First-principles data

With r²SCAN, we obtain for orthorhombic intermetallic WRuCuAl in Pmmm, #47 (at a pressure of 7.5 GPa) an atomic volume of 13.5 Å^3/atom.

Calculations on monoclinic scandium copper indium oxide ScCu3In2O6 in C2/m, #12 (+2.4% equibiaxial strain in (001)) with MACE-MPA-0 (machine-learned potential) yield an atomic volume of 14.4 Å^3/atom.

With SevenNet-0 (machine-learned potential), we obtain for rhombohedral ordered CoGe0.625Si0.375 in R3, #146 (remark: without LO-TO splitting) a highest phonon wavenumber at q = 0 (without LO–TO splitting) of 376 cm-1.

Calculations on orthorhombic potassium scandium zirconium oxide KScZr2O6 in Amm2, #38 with GGA-PBE yield a hole conductivity effective mass (directional harmonic mean) of 1.880 m₀.

With r²SCAN, we obtain for GeBi2Se2Te2 in I-4m2 an atomic volume of 31.2 Å^3/atom.

Calculations on rhombohedral strontium lanthanum ruthenium oxide Sr2LaRuO6 in R-3, #148 with DFT-LDA yield a maximum local spin moment of 1.509 μB.

With GGA-PBEsol, we obtain for orthorhombic niobium titanium silicide NbTi3Si4 in Pmmm, #47 (-2.4% equibiaxial strain in (001)) a longest Si–X distance (X = first-shell neighbor) of 2.887 Å and an out-of-plane strain ε_⊥ for the (001) orientation of 2.450 %.

With GGA-PBEsol, we obtain for WMoCo6 in P-6m2 (+1% biaxial strain in the (0001) plane) a density of electronic states g(E) within roughly 0.2 eV on either side of the Fermi level of 0.762 states/eV per atom, a spin polarization ratio near the Fermi energy of -8.10 %, a maximum local spin moment of 0.330 μB, an E_strain of 3.902 meV/atom and an average in-plane stress (σ_xx + σ_yy)/2 (tensile > 0) of 5.881 GPa.

Calculations on rhombohedral cadmium gallium oxide Cd3Ga2O6 in R3m, #160 (uniaxial strain ∥ [11-20]: -1.5%) with GGA-PBEsol yield a mean transverse strain ε_trans of 0.685 %.

With PET-MAD-S 1.6 (machine-learned potential), we obtain for orthorhombic copper carbide Cu2C in Pnnm, #58 (remark: doubtful: it relaxed to a cell whose proportions differ from the given one's by over 8%) a lowest q = 0 optical phonon frequency ν_opt (minus sign if imaginary) of 61.50 cm-1.

With GGA-PBE, we obtain for wurtzite boron nitride a hole conductivity effective mass (directional harmonic mean) of 0.694 m₀.

With GW (G0W0 from PBE), we obtain for tetragonal gallium aluminum arsenide GaAl2As3 in I-4m2, #119 a theoretical energy gap of 1.90 eV.

Calculations on Hf3NbN4 in Pm-3m with PET-OMat-S (machine-learned potential) yield an atomic volume of 11.5 Å^3/atom.

With r²SCAN, we obtain for tetragonal gallium tin telluride GaSnTe2 in P4/mmm, #123 an atomic volume of 29.0 Å^3/atom.

With DFT-LDA, we obtain for trigonal Ge3As4 in P31c, #159 a theoretical energy gap of 0.00 eV.

Calculations on wurtzite aluminium nitride with HSE06@PBE yield a theoretical min. direct gap of 5.526 eV. Measurements on it find a band gap of 6.0 eV (wurtzite, 300 K).